Computed values

compound	case	theory	remark	theoretical As s gap-level centroid, E − E_VBM [eV]	theoretical bottom of the As s level in the gap, above the valence band edge [eV]	theoretical upper limit of the As s impurity level in the bandgap, referenced to the VBM [eV]	percentage occupation of the As s level in the gap [%]	As-atom weight of the As s gap level [%]
heavily doped β-Ga₂O₃ (C2/m) in which As occupies 1.67% of the Ga positions (N_As = 6.3×10²⁰ cm⁻³)	periodic array of neutral dopants, site beside 6 O, at the undoped r2SCAN lattice, site symmetry m, no spin-orbit coupling	LAK on r2SCAN geometries	not checked against measurements; another form is close in energy, and other methods may prefer it	1.69	1.63	1.70	100	29